Cu2Ti3 (I4/mmm)
functional: HSE06
calculated energy gap: 0.00 eV

Pd2CuV (I-4m2)
functional: AM05
magnetic moment: 0.25 μB/atom

cubic Cs2NaAlF6 (Fm-3m)
functional: r²SCAN
lowest optical phonon frequency at Γ (imaginary shown as negative): 87.28 cm^-1

ZnCu2Au (P4/mmm)
functional: HSE06
lowest optical phonon frequency at Γ (imaginary shown as negative): 106.6 cm^-1

Ni2SeO (Fmmm)
functional: TM
remark: doubtful: the cell and its end members may not have kept one structure
ΔH_mix relative to NiO (P42/mmc) and NiSe (P42/mmc): 246.2 meV per atom

Zn4Pt2Rh (I4/mmm)
functional: r²SCAN
atomic volume: 15.2 Å^3/atom

Ni4PdCo (P2/m)
functional: rVV10
magnetic moment: 0.78 μB/atom

AgBaGe3 (I4mm)
functional: HSE12
remark: without LO-TO splitting
highest optical phonon frequency at Γ: 210 cm^-1